Crystal  Space group  Case  Method  Remark  Result
the reaction Al(CH3)(Cp)* → Al(Cp)* + CH3* on Al/Ni-terminated NiAl(110)  -  -  harmonic transition-state theory on r²SCAN+rVV10//rev-vdW-DF2  the same calculation in rev-vdW-DF2 missed its lab check on barriers  log₁₀ of the forward rate constant kf (s⁻¹) at 200 °C 9.0; log₁₀ of the forward rate constant kf (s⁻¹) at 300 °C 9.5; log₁₀ of the forward rate constant kf (s⁻¹) at 400 °C 9.8; log10 of the reverse rate constant in s⁻¹ at 300 °C, per site at unit coverages 7.5
pristine (010) facet of Pnma NiSi (smallest lattice constant b)  -  O atom (in O3Ru; bonded to Ru, and to Si of the surface) of reacted RuO4 (split into O3Ru (on Ni and Si) and O (on Si)), 0.89 nm⁻² coverage  r²SCAN+rVV10  the thin slab distorts; the surface is metastable, as it has a lower form; other products may be lower  O-Ru bond distance 2.09 Å; oxygen–silicon bond distance to the surface 1.60 Å; height above the topmost non-hydrogen atom of the adsorbate-free surface 1.5 Å
polar Pca2₁ ZrO2 containing Sr on 3.12% of cation sites together with compensating O-site vacancies on 1.56% of O sites  -  cell and ions relaxed to zero stress, single Zr31SrO63 SQS cell  DFT-PBEsol  -  average low-frequency dielectric constant at constant strain 26.5; εa at fixed strain (static, long axis) 22.8; constant-strain static dielectric constant, b-axis component 28.2; εc at fixed strain (static, polar axis) 28.5
pristine W(110)  -  surface W atom (bonded to 10 W, and to N and C of the adsorbate; 0.1 Å above the adsorbate-free surface's top heavy atom) beside intact adsorbed 1,2,4-triazole, 0.88 nm⁻² coverage  r²SCAN on r²SCAN+rVV10 geometries  -  ground-state partial charge on W from Bader analysis 0.38 e; atoms-in-molecules (AIM) charge on W with the core vacancy present and its charge counted -0.19 e
dual cation-doped m-Hf0.5Zr0.5O2 (P21/c) with Y on 6.25% and Sc on 6.25% of cation sites and charge-compensating vacancies on 3.12% of O sites  -  cell and ions relaxed to zero stress, single Hf14Zr14Y2Sc2O62 SQS cell  r²SCAN+rVV10  -  lattice angle β 99.5 °; cell volume normalized per cation site 35.14 Å^3
Os  P63/mmc  vacancy-mediated migration of Ru, replacing osmium, with an osmium-site vacancy as its partner  DFT-r2SCAN  -  Bader charge of Ru in the lowest-energy configuration 0.10 e; magnetic moment of the ruthenium atom in the minimum-energy configuration 0.0 μ_B; relaxation volume in the lowest-energy state -4.7 Å^3; shortest Ru-Os distance in the lowest-energy state 2.66 Å
tetragonal (P42/nmc) ZrO2 with Al on 6.25% of the cation sites and compensating vacancies on 1.56% of the O sites  -  clamped to the polar phase's (111) plane at -3% biaxial strain, in its own lowest orientation, one quasi-random Zr30Al2O63 cell  r²SCAN+rVV10  this method missed its lab check; the tetragonal cell is distorted, and is tetragonal only on average; linear only in small fields  average low-frequency dielectric constant at constant strain 36.0; static relative permittivity perpendicular to the film plane, strain held fixed, 4-fold axis inclined about 55° to the normal 42.8; lowest principal static dielectric constant at constant strain 18.9; intermediate principal static dielectric constant (strain-clamped) 36.3; largest principal low-frequency dielectric constant, clamped (fixed strain) 52.7
the gas-phase protolysis IrF6 + HI → IrF5I + HF  -  -  CCSD(T)//ωB97X-D3(BJ)  the same calculation in ωB97M-V missed its lab check on activation energies; strong spin-orbit coupling is left out; its basis overbinds saddles with such heavy atoms, so the barrier is probably too low  transition-state enthalpy at 298 K (relative to the separated reactants, quartet path, step 1 of 2) 25.1 kJ/mol
SiOCH model surface of methylated a-SiO2 (2.8 Si-CH3/nm², 1.4 OH/nm²)  -  reaction O-[C6H15Si]* + Ru(EtCp)2 → O-Ru(EtCp)* + [C6H15Si]EtCp (Ru(EtCp)2 = bis(ethylcyclopentadienyl)ruthenium) at a full inhibitor layer of (tert-butyl)(dimethylamino)dimethylsilane (bound by SiMe2(tBu)(NMe2) + H* → SiC6H15* + C2H7N; 0.7 per nm²), supercell area of 1.45 nm²  r²SCAN+rVV10  not checked against measurements; a structure isn't fully relaxed; from a constrained structure, not a true saddle; one patch of a glass that a learned potential made; the slab may have a lower form  transition-state energy referenced to the reactants at infinite separation 2.63 eV; activation barrier relative to the adsorbed state 3.44 eV
bare Ru(0001)  -  reacted AlMe2(OiPr) (split into C4H10AlO (on Ru) and CH3 (on Ru)), coverage 0.99 per nm²  r²SCAN on r²SCAN+rVV10 geometries  other products may be lower  work function Φ of the adsorbate/substrate system 4.14 eV
CH3CH* dissociation into CH2CH* and H* on the Si-terminated C49-TiSi2(021) surface (a < c < b)  -  -  harmonic transition-state theory on rev-vdW-DF2  this method missed its lab check on barriers  log₁₀ of the forward rate constant kf (s⁻¹) at 200 °C 7.6; log₁₀ of the forward rate constant kf (s⁻¹) at 300 °C 8.4; log₁₀ of the forward rate constant kf (s⁻¹) at 400 °C 9.0; log10 of the reverse rate constant in s⁻¹ at 300 °C, per site at unit coverages 6.5
a-HfO2 with an areal fluorine density of 6.7×10¹⁴ cm⁻²  -  reaction Hf* + NH3(g) → Hf(NH3)* at a top Hf atom (originally bonded to 5 F and 1 O), cell area 1.19 nm²  r²SCAN+rVV10  not checked against measurements; a state may be metastable; one patch of a glass that a learned potential made; the surface is metastable, as it has a lower form  reaction energy of the ligand's uptake -1.51 eV
GaAs  -  O_As, charge 0, spin 1/2, about C3v symmetry, nucleus: O with 3 Ga at 2.01 Å, part of the defect, 3.03 Å from the atom with the most spin  DD-PBE0 on HSE06 geometries  this charge is never the stable one  isotropic ¹⁷O HFCC -146 MHz; anisotropic part b of the ¹⁷O hyperfine interaction (A∥ = a_iso + 2b) -5.49 MHz; ¹⁷O NQCC 6.68 MHz; Voronoi spin population of the atom 0.084 electrons
gas-phase ion-pair formation e⁻ + Al(EtCp)Me → AlMe⁺ + EtCp⁻ + e⁻  -  -  B2GP-PLYP-D3(BJ)//ωB97X-D3(BJ)  not checked against measurements  0 K thermochemical threshold energy 7.92 eV
gas-phase oxidative addition Ir(Me-amd)(CO)2 + H2 → IrH2(Me-amd)(CO)2  -  Me-amd: N,N'-dimethylacetamidinate  transition-state theory with Eckart tunneling on ωB97M-V//ωB97X-D3(BJ)  this method missed its lab check on rates; may be far slower at low pressure  decadic logarithm of the fraction of reactive collisions in the infinite-pressure limit at 100 °C -14.1; decadic logarithm of the fraction of reactive collisions in the infinite-pressure limit at 200 °C -11.8; decadic logarithm of the fraction of reactive collisions in the infinite-pressure limit at 300 °C -10.4; decadic logarithm of the fraction of reactive collisions in the infinite-pressure limit at 400 °C -9.3
interstitial Cl in amorphous InGaZnO4 of low density (5.24 g/cm³)  -  charge -1, as a chloride ion, with Cl bonded to Zn at 2.31 Å, Zn at 2.36 Å  DFT-r2SCAN  a learned potential made the glass  maximum harmonic wavenumber ν̃_max of the defect atoms, host held fixed 264 1/cm; Bader charge on that Cl atom -0.66 e
AlClI2* on Al-terminated Al3Ti(110)  -  -  detailed balance with unit sticking on optB88-vdW//rev-vdW-DF2  the same calculation in rev-vdW-DF2 missed its lab check on binding energies; some starts fell apart, so it may be short-lived  log₁₀ of the desorption rate coefficient in s⁻¹ at 200 °C -6.1; log₁₀ of the desorption rate coefficient in s⁻¹ at 300 °C -2.1; log₁₀ of the desorption rate coefficient in s⁻¹ at 400 °C 0.8
amorphous phase of In-Ga-Zn-O with 3:1:2 cation stoichiometry  -  In atom (neighbours O at 2.05, 2.22, 2.33, 2.44 and 2.63 Å; H at 1.70 Å; nearest metal Zn at 3.05 Å; 1.7 Å from the defect) at interstitial H (charge -1; as H on metal; nearest metals In at 1.7 Å, Ga at 1.9 Å, Zn at 2.9 Å, Ga at 3.0 Å and Ga at 3.2 Å)  LAK ΔSCF on r²SCAN geometries  not checked against measurements; a learned potential made the glass; usually not the lowest form at this charge; without the cell's charged background, about 0.2 eV higher per unit of positive charge  In 3d core-level binding energy shift relative to the In average in the defect-free film 0.21 eV
Heusler ScNi2In  -  r2SCAN lattice parameters and atomic positions  LAK + Boltzmann transport with a constant relaxation time  the same calculation in r2SCAN missed its lab check on Hall coefficients for a constant mean free path  295 K ordinary Hall coeff. (low field, − for electrons, + for holes) 0.811 ×10⁻¹⁰ m³/C
monoclinic (P21/c) ZrO2 with uncompensated vacancies on 1.56% of the O sites  -  stress-free, Zr32O63 cell  DFT-r2SCAN  not checked against measurements  total energy difference with respect to the polar Pca2_1 polymorph -44.3 meV per formula unit
amorphous In-Zn-O with In:Zn = 1:3  -  O atom (bonded to 4 Zn; 2.69 Å from the defect) at an O vacancy holding one H (charge +1; as H on metal; the missing O was bonded to 1 In and 3 Zn; nearest metals Zn at 1.7 Å, In at 2.1 Å, Zn at 2.2 Å, Zn at 2.5 Å and Zn at 3.1 Å)  DFT-r2SCAN  not checked against measurements; a learned potential made the glass; without the cell's charged background, about 0.2 eV higher per unit of positive charge; with the core hole its sign may differ  O 1s binding energy shift in the initial-state approximation, relative to the O mean in the pristine film 0.01 eV; ΔEB(O 1s, initial state) with respect to the same site in the defect-free cell -0.09 eV
Al(CH3)2Cl/θ-CuAl2(001) (Al termination, N precoverage 10.9 nm⁻²)  -  A = 1.46 nm²  rev-vdW-DF2  the surface itself rearranges; may include a further rebuilding of the surface  shortest Al-Al bond length at the adsorbate/surface interface 3.04 Å; shortest Cl–Al bond length between adsorbate and surface 2.34 Å; d_Al–C of the adsorbed species 1.97 Å; d_Al–Cl of the adsorbed species 2.33 Å
CuAu-I ordered InGaAs2  P-4m2  Vac_As, In and Ga in alternate (001) planes (the real alloy is mostly random), charge +1, atom: As with 2 Ga at 2.41 to 2.50 Å and 2 In at 2.64 to 2.67 Å, 4.0 Å from the defect  PBEsol ΔSCF on r²SCAN geometries  such values missed their lab check; one k-point can split like atoms by about 0.3 eV  As 3d binding energy shift with respect to the pristine bulk 0.35 eV
dual cation-doped m-ZrO2 (P21/c) with Y on 6.25% and Si on 3.12% of cation sites and charge-compensating vacancies on 1.56% of O sites  -  cell and ions relaxed to zero stress, single Zr29Y2SiO63 SQS cell  DFT (LDA)  not checked against measurements  total energy difference with respect to the polar Pca2_1 polymorph -23.4 meV per formula unit